First-principles data

According to r2SCAN meta-GGA, a Zn atom (bonded to 4 O; 3.76 Å from the defect) at an O vacancy (charge 0; the missing O was bonded to 1 Ga and 2 Zn; nearest metals Ga at 1.4 Å, Zn at 1.6 Å, Zn at 2.2 Å, Ga at 3.1 Å and Ga at 3.5 Å) in gallium zinc oxide (amorphous, 1 Ga per 1 Zn) (remark: not checked against measurements; a learned potential made the glass; with the core hole its sign may differ) has a Zn 1s XPS binding energy shift (initial-state approximation) referenced to the mean of all Zn sites in the defect-free film of 0.33 eV and an initial-state zinc 1s core-electron binding energy minus that of the same atom without the defect of -0.09 eV.
According to optB88-vdW//r2SCAN+rVV10, the reaction Ru(EtCp)* + H2 → RuH(EtCp)* + H* (with that H on an atom that held the fragment) on amorphous Ta₂O₅ at a coverage of 4.7 OH/nm² after conversion of one O-H* site to O-Ru(EtCp)* by Ru(EtCp)₂ with release of EtCpH (1.27 nm² supercell) (remark: not checked against measurements; one patch of a glass that a learned potential made; the slab has a lower form) has an energy of the transition state with respect to the separated reactants of 0.84 eV and an energy of the adsorbed products relative to the separated reactants of 0.31 eV.
At the r2SCAN meta-GGA level, an O atom (bonded to 2 In and 2 Zn; 3.57 Å from the defect) at interstitial H (charge +1; as a hydroxyl; nearest metals In at 2.5 Å, In at 2.7 Å, In at 2.7 Å, Zn at 2.8 Å and Zn at 3.0 Å) in a-InGaZnO (In:Ga:Zn = 5:1:6) (remark: such values missed their lab check; a learned potential made the glass; the sign means little, as η is near 1) shows an oxygen-17 quadrupolar coupling C_Q of 2.72 MHz and an electric field gradient asymmetry parameter of 0.96.
According to harmonic transition-state theory on RPBE//rev-vdW-DF2, dissociation of surface-bound cyclo[CH₂CH₂CH₂CHCH] into cyclo[CH₂CH₂CHCHCH]* and H* on Mo₅Si₃(110) terminated by Si has a log10(k_f/s⁻¹) at 200 °C of 2.7, a log10(k_f/s⁻¹) at 300 °C of 4.5, a log10(k_f/s⁻¹) at 400 °C of 5.8, a log10 of the reverse reaction rate per site in s⁻¹ at unit coverages and 300 °C of 8.2 and a log10 of the reaction probability per gas-surface collision at 300 °C of -9.4.
According to LAK ΔSCF on r2SCAN geometries, a Ga atom (with a share of the trapped electrons; neighbours O at 1.89, 1.91 and 1.94 Å; nearest metal Zn at 2.55 Å; 1.39 Å from the defect) at an O vacancy (charge 0; the missing O was bonded to 2 In, 1 Ga and 1 Zn; nearest metals Ga at 1.4 Å, Zn at 1.6 Å, In at 2.5 Å, In at 2.9 Å and Ga at 3.1 Å) in a-InGaZnO₄ at a low density of 5.53 g/cm³ (remark: not checked against measurements; a learned potential made the glass) has a core-electron binding energy shift ΔCEBE of Ga 2p from the Ga mean in the defect-free film of -0.30 eV.
At the r2SCAN+rVV10 level, atomic O adsorbed on bare 4H-SiC(11-20) (coverage 0.93 per nm²) (remark: a bond of the surface opens) shows an adsorbate net charge from Bader analysis of -1.73 e, a vacuum level shift upon adsorption of 0.01 eV and an adsorbate spin magnetic moment from Hirshfeld partitioning (absolute value) of 0.00 Bohr magnetons.
At the DFT (PBEsol) level, wurtzite AlN with In on 33.3% of the cation sites ((0001) film at -3% biaxial strain, one quasi-random Al32In16N48 cell, uniform polarization reversal through the layered hexagonal structure) (remark: not checked against measurements) shows a ferroelectric switching barrier of 658.4 meV per formula unit, a ΔE between final and initial polarization states, E_final − E_initial, with dopants kept on their original sites of -0.2 meV per formula unit and a half of the polarisation reversal 2P_s along the c-axis of 139.8 μC/cm².
At the PBE0-D3(BJ) on r2SCAN+rVV10 geometries level, the reaction Zr-O + HCl → Zr-Cl + H-O of one molecule with one Zr-O bond in a-ZrO₂ (attack on Zr bonded to 7 O, cleaving one typical 2.05 Å bond to O that links 3 Zr, at 98° and 140° to that bond) (remark: the same calculation in r2SCAN+rVV10 missed its lab check on reaction energies; a learned potential made the glass; other bonds change too; the search is unsure in glasses with a metal; the molecule falls apart with no barrier; the attacked bond doesn't fully break; includes a lasting rearrangement of the glass) shows a product-state energy with the free molecule plus empty glass as the zero of energy (negative = more stable) of 0.99 eV.
According to DFT (PBEsol), Geᵢ diffusion in CuAu-I ordered As₂GaIn (an ordered alloy, path: the lowest for long-range travel within one plane, charge +2) (remark: a rival form or path lies close; not checked against measurements) has a migration volume ΔV_m = ∂E_m/∂P of 1.2 Å^3, a slope of migration energy vs. tensile biaxial strain in the (001) plane of -32 meV/%, a (∂E_m/∂ε)_min over orientations, uniaxial stress along [100] in the tetragonal setting, tension positive of -70 meV/% and a (∂E_m/∂ε)_max over orientations, uniaxial stress along [100] in the tetragonal setting, tension positive of 41 meV/%.
At the r2SCAN-D4//PBE0-D3(BJ) level, the gas-phase reaction BiH2(OtBu) → BiH + tBuOH (remark: not checked against measurements; the products need a change of spin) shows a single-step enthalpy barrier at 298 K of 136.0 kJ/mol.
According to B3LYP-D4/C-PCM, the intermediate in the aqueous oxidation of the Ge-H bond of GeH(GeH3)F-H (a cluster model of germanium) by peracetic acid (3 further explicit waters, etchant at 1 mol/L, multistep oxidation; at this point: adduct) has a distance between the central Ge and the leaving H of 1.530 Å, a Ge-O bond length (entering group) of 2.435 Å and a ∠(new bond, bond to LG) of 81 deg.
At the DFT (PBEsol) level, Sr-doped tetragonal (P42/nmc) Hf₀.₅Zr₀.₅O₂ with Sr on 3.12% of cation sites and compensating vacancies on 1.56% of O sites (in-plane cell vectors of the polar phase's (001) plane scaled by 0% biaxial strain, own orientation of lowest energy, one special quasi-random Zr₁₆Hf₁₅SrO₆₃ cell) (remark: not checked against measurements; the tetragonal cell is distorted, and is tetragonal only on average) shows an average ion-clamped dielectric constant ε_∞ of 5.26.
At the ωB97M(2)//PBE0-D3(BJ) level, the gas-phase reaction RhCp(cod) + H2 → RhH(cod) + CpH (cod: 1,5-cyclooctadiene) (remark: not checked against measurements; the saddle lies below the separated products; oxidative addition wasn't searched) shows a H_TS − ΣH(separated reactants) at 298 K, one step of 170.8 kJ/mol.
According to DFT (PBEsol), m-phase Hf₀.₅Zr₀.₅O₂ (P21/c) with a germanium content of 6.25% of all cations (unstressed, disorder represented by a single Hf₁₅Zr₁₅Ge₂O₆₄ quasirandom cell) (remark: not checked against measurements) has a shortest pseudocubic lattice parameter of 5.098 Å, an intermediate pseudo-cubic cell parameter of 5.146 Å and a longest pseudocubic lattice parameter of 5.309 Å.
At the HSE06 hybrid DFT level, a Se-for-O substitution in baddeleyite-type hafnium oxide (3-fold Hf-coordinated O site, mean distance 2.08 Å, total magnetic moment 0 μB for q = +2 and 1 μB for q = +1) (remark: it has rearranged away from the named sites; one charge is never the lowest (negative U); such barriers missed their lab check, and real ones can be far lower) shows a nonradiative electron capture barrier in the Marcus approximation, charge state +2 before capture of 0.16 eV.
At the PBEsol ΔSCF on r2SCAN+rVV10 geometries level, a Cl atom (bonded to Al; accepting 2 H bonds from O; one of 3 alike) of intact adsorbed AlCl3 on hydroxylated α-Al2O3(0001), with 15.3 bridging OH per nm² (coverage 0.73 per nm²) (remark: not checked against measurements) shows a Cl 2p3/2 XPS chemical shift referenced to the Cl atom bonded to Al in the free AlCl₃ molecule of -2.70 eV.
According to optB86b-vdW on r2SCAN geometries, a Mn-for-Ru substitution in ruthenium aluminide in Pm3̄m, #221 (remark: not checked against measurements) has a Mn impurity formation energy, referenced to bulk Mn and bulk Ru of 0.41 eV.
At the a mean-field microkinetic model on optB88-vdW//rev-vdW-DF2 (worse than guessing on published processes) level, AB-type thermal ALD of PtSi (A = Pt(acac)2, B = SiH₂I₂) on Si-terminated PtSi(011) (cell axes b < a < c) (doses: 10 Pa for 2 s then 100 Pa for 10 s, with 5 s purges, acac: acetylacetonate) (remark: this model missed its lab check; the model has no sink for the precursor's carbon, so any that stays limits growth; saturation is unsure, as dense layers rebuild the surface; no growth of PtSi, with solid SiO2 favoured; that may be false, as this functional puts deposition too far uphill) shows a net Pt atom uptake per ALD cycle at 100 °C of 0.00 atoms/nm² and a net Si atom uptake per ALD cycle at 100 °C of 0.00 atoms/nm².
At the PBE0-D3(BJ)//ωB97X-D3(BJ) level, the gas-phase dissociative ionization e⁻ + MgH(OiPr) → Mg(OiPr)⁺ (rearranged) + H + 2 e⁻ (remark: not checked against measurements) shows a minimum energy thermochemically required for the reaction at 0 K of 9.94 eV.
According to scalar-relativistic LDA, an isolated system of one neutral cobalt atom and one neutral bismuth atom (lowest-lying state found, central collision (b = 0), energy in the centre-of-mass frame) (remark: not checked against measurements; lacks spin-orbit coupling, which matters here) has a minimum interatomic separation R_min in a collision at 1 eV of 1.810 Å, a minimum interatomic separation R_min in a collision at 3 eV of 1.737 Å, a minimum interatomic separation R_min in a collision at 10 eV of 1.592 Å, a minimum interatomic separation R_min in a collision at 30 eV of 1.396 Å, a minimum interatomic separation R_min in a collision at 100 eV of 1.140 Å and a minimum interatomic separation R_min in a collision at 300 eV of 0.901 Å.
At the HSE06 ΔSCF on r2SCAN+rVV10 geometries level, a C atom (in CH3; bonded to 3 H, and to Si of the surface) of reacted AlMe3 (split into C2H6Al (on O) and CH3 (on Si)) on dehydrated amorphous SiO₂ surface exposing strained silicon atoms and bearing 1.4 free OH groups per square nanometer (at a coverage of 0.69/nm²) (remark: its lab check passed, but had no case like this; one small patch, and a learned potential made the glass; the surface is metastable, as it has a lower form; other products may be lower) shows a C 1s binding energy (referenced to the vacuum level of the adsorbate-free surface, calibrated to one measured line) of 290.49 eV.
According to HSE06 on r2SCAN geometries, Sb-doped Ge (Fd-3m, 6.8×10²⁰ cm⁻³, 1.56 at.% substitutional Sb) (neutral dopants in a periodic supercell, undoped r2SCAN lattice parameters, without SOC, CBM taken at L) (remark: not checked against measurements; the band edge that is followed isn't the host's outermost in this method) has a calculated E_g (undoped host) of 0.734 eV.
According to ωB97M-V without VV10//ωB97X-D3(BJ), gaseous TiMe4 (name: tetramethyltitanium) (remark: not checked against measurements) has an isotropic static electronic polarizability of 14.5 Å^3.
According to ωB97X-D3(BJ), gaseous SiEt(OMe)3⁺ (doublet, cation of: ethyltrimethoxysilane) has a Hirshfeld charge on Si of 0.63 e, a charge on the ethyl moiety from Hirshfeld population analysis of 0.37 e, a q_Hirshfeld per OCH₃ ligand of 0.00 e, a Si Hirshfeld spin population of 0.13, an ethyl group Hirshfeld spin population of 0.67 and a ρ_spin(Hirshfeld) per OMe ligand of 0.07.
According to r2SCAN+rVV10, a surface Si atom (bonded to H and 3 Si; 0.3 Å below the adsorbate-free surface's top heavy atom) beside reacted MeSH (split into CH3S (on Si) and H (on Si)) on bare Si(100), with buckled dimers (p(2×2)) (coverage 0.85 per nm²) (remark: other products may be lower) has a length of the Si–H bond of 1.49 Å, a shortest Si–Si bond length of 2.36 Å and a longest Si–Si bond length of 2.40 Å.
According to r2SCAN+rVV10//rev-vdW-DF2, the reaction PF2* → PF* + F* on Si-terminated tetragonal MoSi2(112) (remark: the same calculation in rev-vdW-DF2 missed its lab check) has an activation barrier relative to the adsorbed reactant of 0.76 eV.
According to optB88-vdW//rev-vdW-DF2, CHCHCHCHCC on the (111) surface of molybdenum (remark: the same calculation in rev-vdW-DF2 missed its lab check) has an E_f (vs. CH₄(g), H₂(g)) of 4.91 eV.
According to r2SCAN meta-GGA, the midpoint of the slip by 1/2[1-11] on (110) in a random bcc Mo0.75Ti0.25 alloy (without segregation) (remark: not checked against measurements) has a GSF energy of 1315 mJ/m².
At the rev-vdW-DF2 level, *CCHCHCHO + *O → *CCHCHCO + *OH on W(110) (remark: this method missed its lab check) shows a ΔE‡ from the separately adsorbed reactants of 1.59 eV.
At the rev-vdW-DF2 level, dinickel silicide (100) in Pnma, #62 (outer planes as cut: Si/Ni/Ni/Ni at depths of 0.0/0.2/0.9/1.3 Å, axes: 5.0 × 3.7 × 7.0 Å) (remark: not checked against measurements) shows a work function of 4.89 eV. In the lab, Ni2Si (Pnma) shows a work function of 4.94 eV.
According to PBE0-D3(BJ)/SMD//B3LYP-D4, Si(OH)₃–OSiH₃ + H₃O⁺(aq) (Si–O acid hydrolysis, SiO₂ cluster model) (3 additional explicit H₂O, etchant at 1 mol L⁻¹, associative reaction path) (remark: this method missed its lab check; probably too high, as the hydronium must stay beside the bond) has a ΔG‡ at 25 °C (maximum rise in G from the reactants or any prior minimum) of 86.2 kJ/mol and a log₁₀(k_TST/s⁻¹) per bond (25 °C, [etchant] = 1 M) of -2.3.
According to HSE06 hybrid DFT, nitrogen substituting for oxygen in amorphous indium gallium zinc oxide (In:Ga:Zn = 5:1:3) (site average) (remark: a learned potential made the glass; not checked against measurements, and a related check on crystals missed; a single hole may be bound too weakly) has an effective U of the defect of -0.01 eV.